Computed values

When a nanosheet of Sc<sub>2</sub>Se<sub>3</sub> (No. 164) (2L) is calculated with HSE06+D3, the computed VBM–CBM gap is 2.26 eV. In the lab, bulk Sc2Se3 (Fddd) shows a band gap of 2.13 eV. We ran r²SCAN on HfZr<sub>2</sub>Ga<sub>2</sub> (No. 127) (remark: doubtful: a missing or small moment may come from starting with too little spin, or none) and found that its near-Fermi-level density of states (DOS, window half-width ≈ 0.4 eV) is 0.965 states/eV per atom. When NaAuC<sub>2</sub> (No. 123) is calculated with r2SCAN+D3(BJ), the volume per atom is 17.5 Å³/atom. When Sr<sub>2</sub>Pd<sub>2</sub>Ga (100) (No. 43) (thickness t = 5.1 Å) is calculated with HSE06, the computed VBM–CBM gap is 0.00 eV. We ran CAM-B3LYP on the Mo<sub>In</sub> defect in InSb (No. 156) (1/18 substitution) and found that its total spin magnetic moment of the cell is 3 Bohr magnetons and its largest atomic spin magnetic moment is 2.084 Bohr magnetons. We ran HSE06 on AgSb3Te4 (I4/mmm) and found that its ΔE<sub>f</sub> is -0.03 eV/atom. We ran PBEsol on In3WO3F3 (R3) and found that its electron effective mass is 0.54 m0. When a neutral Mg vacancy in MgHgS2 (Pmc21) (32-atom cell, from the pure elements) is calculated with r²SCAN, the E<sub>form</sub> is 6.16 eV. When PbCdSnTe<sub>3</sub> (No. 44) is calculated with LDA, the near-Fermi-level density of states (DOS, window half-width ≈ 0.2 eV) is 0.185 states/eV per atom. We ran PET-OMat-S (machine-learned potential) on the Ru<sub>Pt</sub> defect (site 3 of 4) in TiPt<sub>4</sub>Pd<sub>3</sub>Si<sub>8</sub> (No. 6) (1/8 substitution) and found that its substitution energy E<sub>sub</sub> is 0.12 eV. When AgCrTe<sub>2</sub> (10-10) (No. 166) (thickness t = 4.5 Å) is calculated with PBEsol, the E<sub>vac</sub> − E<sub>F</sub> is 4.55 eV. When Al substituting for Ga (site 4 of 6) in Ga2PSb (P1) (1 in 12) is calculated with r2SCAN+D3(BJ), the computed largest energy gap near the Fermi level is 0.469 eV and the computed HOMO-LUMO gap is 0.469 eV. When Sr<sub>2</sub>Au<sub>4</sub>AgSn<sub>3</sub> (No. 115) is calculated with r²SCAN, the cell parameter a is 4.728 Å and the cell parameter along the c axis is 11.00 Å. When the O<sub>N</sub> defect in Al<sub>3</sub>NP<sub>2</sub> (No. 44) (1/9 substitution) is calculated with r²SCAN, the substitution energy E<sub>sub</sub> is -1.76 eV. We ran PBEsol on NiGe<sub>4</sub> (No. 125) (remark: doubtful) and found that its near-Fermi-level density of states (DOS, window half-width ≈ 0.2 eV) is 0.357 states/eV per atom. When the (110) surface of RaF2 (Fm-3m) (9.0 Å film) is calculated with r²SCAN, the CBM depth below vacuum is 0.57 eV. We ran HISS on Sn<sub>2</sub>GeSe<sub>3</sub> (11-20) (No. 156) (thickness t = 4.1 Å) (remark: doubtful: it includes the strain energy of another functional's geometry) and found that its γ<sub>surf</sub> is 0.11 J/m². We ran rVV10 on a neutral S-on-Mo antisite in TiMo2TaS8 (P-6m2) (36-atom cell, from the pure elements) and found that its E<sub>form</sub> is 5.13 eV. We ran PBEsol on a neutral H interstitial in Ba3Se2Po (P-3m1) (24-atom cell) (remark: doubtful: the moment doesn't fit the electron count, so bands are partly filled on this k-mesh) and found that its total spin magnetic moment of the cell is 0.778 Bohr magnetons and its largest atomic spin magnetic moment is 0.248 Bohr magnetons. When ordered Cd<sub>0.75</sub>Zn<sub>0.25</sub>Te (No. 6) is calculated with r²SCAN, the computed largest energy gap near the Fermi level is 1.231 eV and the computed HOMO-LUMO gap is 1.231 eV. We ran HSE06 on the V<sub>Sr</sub> (q = 0) defect in SrAu<sub>2</sub>AgZn<sub>2</sub> (No. 164) (cell size N<sub>atoms</sub> = 36) (remark: doubtful) and found that its near-Fermi-level density of states (DOS, window half-width ≈ 0.4 eV) is 0.331 states/eV per atom. We ran mTASK on a nanosheet of In<sub>2</sub>S<sub>3</sub> (No. 8) (2L) and found that its hole effective mass m<sub>h</sub>* harmonically averaged over directions is 0.823 m0. When LiCuAg<sub>2</sub>Cl<sub>4</sub> (No. 121) is calculated with WC, the electron effective mass is 0.33 m0. We ran TM on the Va<sub>V</sub> (q = 0) defect (site 1 of 2) in VHfTaC<sub>3</sub> (No. 156) (48-atom cell, μ<sub>i</sub> = μ<sub>i</sub>(pure element)) (remark: doubtful: it includes the strain energy of another functional's geometry) and found that its E<sub>form</sub> is 5.95 eV.